{"compound": "cubic ZrNb7", "space_group": "#229", "method": "anisotropic Eliashberg theory in r²SCAN", "superconducting temperature by anisotropic Eliashberg theory in r2SCAN [K]": 19.2}
{"compound": "cubic NbTc2Ge", "space_group": "#225", "method": "anisotropic Eliashberg theory in r²SCAN", "superconducting temperature by anisotropic Eliashberg theory in r2SCAN [K]": 0.0}
{"compound": "Zr2Mo2GeC3", "space_group": "P63/mmc", "method": "anisotropic Eliashberg theory in r²SCAN", "superconducting temperature by anisotropic Eliashberg theory in r2SCAN [K]": 26.9}
{"compound": "tetragonal Ac2PbSe", "space_group": "#123", "method": "anisotropic Eliashberg theory in r²SCAN", "superconducting temperature by anisotropic Eliashberg theory in r2SCAN [K]": 0.0}